formula, system, method, remark, "G_rel of the 3rd intermediate (adduct, T = 25 °C, zero at isolated reactants) [kJ/mol]", TS4 Gibbs energy ΔG referenced to the separate reactants at 25 °C (Si–N bond rupture) [kJ/mol], ΔG(separated reactants → product complex) at 25 °C [kJ/mol]
aqueous Si-N scission with HF2⁻ as the etching species (SiF3-N(CH3)2 cluster for SiCN), "3 additional explicit water molecules, 1 M etchant, associative mechanism", PBE0-D3(BJ)/SMD//B3LYP-D4, this method missed its lab check, -96.6, -40.4, -111.8